Ta2NiRh5 in Pbam by r²SCAN → Bader partial charge averaged over Ta sites 1.56 e, Bader partial charge averaged over Ni sites -0.18 e, Bader partial charge averaged over Rh sites -0.59 e
Ni5Cu7 in Cmmm, No. 65 by r²SCAN → mean atoms-in-molecules (AIM) basin volume for Ni 11.1 Å³, mean atoms-in-molecules (AIM) basin volume for Cu 10.9 Å³
K2NaVI6 in R-3 by r2SCAN+U+rVV10 → effective mass of electrons 6.20 m₀
BaTl3 in Cmcm by r²SCAN → Re(ε) at 633 nm -11, ε2 at 633 nm 18
Rh4SnSi3 in Pm, No. 6 by r²SCAN → DOS at the Fermi level 0.45 per eV per atom
K3Mg2CdCl9 in P-3m1, No. 164 by HSE06 → computed E_gap 4.87 eV
Zn3In2Te6 in R3 by r2SCAN+rVV10 → Zn 3d electron count per atom (filled states) 10, mean energy of the filled zinc 3d states measured from the valence band edge -6.85 eV, In 5s electron count per atom (filled states) 1.1, mean energy of the filled indium 5s states measured from the valence band edge -6.16 eV, In 5p electron count per atom (filled states) 1.8, Te 5s electron count per atom (filled states) 1.8
AcSBr in P21/c, No. 14 by r2SCAN+rVV10 shifted to the HSE06 gap → n(0) 2.11, high-frequency dielectric constant 4.46, 589 nm refractive index 2.18, zero-frequency electronic birefringence Δn(0) 0.067, optical birefringence at 589 nm 0.081, Vd 23